DFT results

Within hybrid DFT (HSE06), C_i in monoclinic hafnium oxide (P21/c, monoclinic) (net spin 0 μB at charge +4 and 1 μB at charge +3, in a metastable form at charge +4) (remark: one charge is never the lowest (negative U); such energies were too low in their lab check) is found to have a vertical transition energy for radiative electron capture, initial charge state +4 of 1.17 eV and an E_abs for electron photoemission to the conduction band from q = +3 (vertical) of 5.42 eV.